First-principles data

r²SCAN+SOC predicts that Ru7Pd (Im-3m) (on the lattice of Fe7Pd) has a density of states within about 0.2 eV of the Fermi level of 1.495 states/eV per atom.
BLYP predicts that Ca$_2$PtAuN (P4/mmm) has a density of states within about 0.2 eV of the Fermi level of 0.500 states/eV per atom.
optB86b-vdW gives Zr$_2$TiAu (P4/mmm) (biaxially strained by +1.6% in the (100) plane) a density of states within about 0.2 eV of the Fermi level of 0.905 states/eV per atom.
GGA-PBEsol gives Nb3PtN (Pmmm) a density of states within about 0.2 eV of the Fermi level of 0.763 states/eV per atom, a shear modulus (Hill average) of 80.49 GPa, a Young's modulus (Hill average) of 215.4 GPa, a Poisson's ratio (Hill average) of 0.338, a longitudinal speed of sound in a polycrystal of 5.425 km/s and a transverse speed of sound in a polycrystal of 2.684 km/s.
r²SCAN+SOC predicts that Ba$_2$Pd$_3$Ga (Pmm2) has a density of states within about 0.2 eV of the Fermi level of 0.444 states/eV per atom.
vdW-DF3-opt2 predicts that HfIrCu$_2$ (P4/mmm) has a density of states within about 0.2 eV of the Fermi level of 0.758 states/eV per atom and a mean Fermi velocity of 3.430 10⁵ m/s.
vdW-DF3-opt2 gives Ta$_2$AlC (R3m) a density of states within about 0.2 eV of the Fermi level of 0.333 states/eV per atom and a mean Fermi velocity of 5.658 10⁵ m/s.
r2SCAN meta-GGA predicts that ZrTi$_3$Cu$_4$ (P4mm) (at the lattice parameters of ZrTi$_3$Au$_4$) has a density of states within about 0.2 eV of the Fermi level of 0.658 states/eV per atom.
LDA (VWN) predicts that Au$_3$Zn (P4/mmm) has a density of states within about 0.2 eV of the Fermi level of 0.287 states/eV per atom and a mean Fermi velocity of 10.94 10⁵ m/s.
LDA (VWN) gives InNiBi (F-43m) a density of states within about 0.2 eV of the Fermi level of 0.436 states/eV per atom and a mean Fermi velocity of 7.644 10⁵ m/s.
HISS+SOC gives Sc3SeS2 (Immm) a density of states within about 0.2 eV of the Fermi level of 0.391 states/eV per atom.
HSE12 gives Ni (Pm-3n) a density of states within about 0.2 eV of the Fermi level of 0.102 states/eV per atom, a spin polarisation near the Fermi level of 99.99 % and a largest spin moment on one atom of 1.133 μB. Experiment gives Ni (fcc, Fm-3m) an ordered moment of 0.6 μB (for Ni, 0 K, neutron diffraction).
AM05 predicts that Mg2Pt3Si (R-3m) has a density of states within about 0.2 eV of the Fermi level of 0.257 states/eV per atom.
GGA-PBEsol gives Sr2RuGa (R3m) a density of states within about 0.2 eV of the Fermi level of 0.832 states/eV per atom and a mean Fermi velocity of 3.504 10⁵ m/s.
MS-B86bl gives fluorite-type PtGa2 (Fm-3m) (+2% uniaxial strain along [001]) a density of states within about 0.2 eV of the Fermi level of 0.370 states/eV per atom, a mean Fermi velocity of 10.76 10⁵ m/s, a Drude plasma energy (mean over directions) of 8.336 eV, a Drude plasma energy (in the basal plane) of 8.184 eV, a Drude plasma energy (along c) of 8.632 eV and a resistivity times mean free path, ρλ (mean over directions) of 8.097 10⁻¹⁶ Ω m².
vdW-DF-cx gives Y$_3$C (R-3c) (at the lattice parameters of Y$_3$O) a density of states within about 0.2 eV of the Fermi level of 1.289 states/eV per atom.